First-principles data

h-boron nitride (space group No. 194), N on the B site complexed with a Mg-for-B substitution (NB–MgB), at the measured lattice, charge 0, spin 1/2, about C1 symmetry, nucleus: N with 3 B at 1.43 to 1.44 Å, 2.87 Å from the atom with the most spin
functional: r2SCAN on HSE06 geometries
¹⁴N nuclear quadrupole coupling constant: -0.33 MHz
atomic spin population (Voronoi partitioning): 0.033 electrons

hexagonal gallium mononitride, Os-for-Ga substitution (OsGa), charge 0, spin 1/2, about Cs symmetry, nucleus: N with 3 Ga at 1.92 to 1.96 Å and 1 Os at 2.05 Å, 2.05 Å from the atom with the most spin, mean of 2 alike
functional: r2SCAN on HSE06 geometries
¹⁴N nuclear quadrupole coupling constant: 0.73 MHz
atomic spin population (Voronoi partitioning): 0.064 electrons